DFT results

When the 36 Ga atoms in non-crystalline Ga-Zn oxide of metal composition Ga:Zn = 1:1 (pristine structure from quench run 5) is calculated with r²SCAN with semicore states (remark: such values missed their lab check; a learned potential made the glass), the ⁷¹Ga C_Q magnitude averaged over all sites is 17.5 MHz, the ⟨abs(C_Q)⟩ of ⁷¹Ga over the 32 sites with 4 Ga–O bonds each is 17.5 MHz and the ⟨abs(C_Q)⟩ of ⁷¹Ga over the 4 sites with 5 Ga–O bonds each is 16.8 MHz.